First-principles data

Ti2MoZn3 intermetallic (P4/mmm, tetragonal) by DFT-r2SCAN (remark: doubtful) => 300 K lattice-scattering resistivity in the basal plane 19.06 micro-ohm cm
HfZrGeN (P-6m2), on the lattice of HfZrSnN by DFT-PBEsol => 300 K lattice-scattering resistivity in the basal plane 20.12 micro-ohm cm, c-axis electron-phonon resistivity at room temperature 59.13 micro-ohm cm, EPC constant λ 0.645, mean free path of electrons at room temperature 4.947 nm
Nb2WAlC2 (niobium tungsten aluminum carbide) (P6_3mc, hexagonal) by DFT-r2SCAN => 300 K lattice-scattering resistivity in the basal plane 52.70 micro-ohm cm, c-axis electron-phonon resistivity at room temperature 142.0 micro-ohm cm, EPC constant λ 0.713, mean free path of electrons at room temperature 2.648 nm
RuPd intermetallic (P4/nmm, tetragonal) by DFT-r2SCAN => 300 K lattice-scattering resistivity in the basal plane 7.884 micro-ohm cm, c-axis electron-phonon resistivity at room temperature 18.05 micro-ohm cm, EPC constant λ 0.497, mean free path of electrons at room temperature 7.094 nm
VTa2B2 (P4/mbm), on the lattice of VMo2B2 by DFT-r2SCAN => 300 K lattice-scattering resistivity in the basal plane 8.122 micro-ohm cm, c-axis electron-phonon resistivity at room temperature 5.473 micro-ohm cm, EPC constant λ 0.151, mean free path of electrons at room temperature 21.07 nm
Zn2Al intermetallic (P-3m1, trigonal) by DFT-PBEsol => 300 K lattice-scattering resistivity in the basal plane 4.822 micro-ohm cm, c-axis electron-phonon resistivity at room temperature 7.696 micro-ohm cm, EPC constant λ 0.414, mean free path of electrons at room temperature 15.10 nm
TaZnGa2 intermetallic (P4/mmm, tetragonal) by DFT-r2SCAN => 300 K lattice-scattering resistivity in the basal plane 22.52 micro-ohm cm, c-axis electron-phonon resistivity at room temperature 21.27 micro-ohm cm, EPC constant λ 0.871, mean free path of electrons at room temperature 4.556 nm
Ta3Mo2Rh intermetallic (P4/mmm, tetragonal) by DFT-r2SCAN => 300 K lattice-scattering resistivity in the basal plane 23.22 micro-ohm cm, c-axis electron-phonon resistivity at room temperature 35.13 micro-ohm cm, EPC constant λ 0.513, mean free path of electrons at room temperature 7.422 nm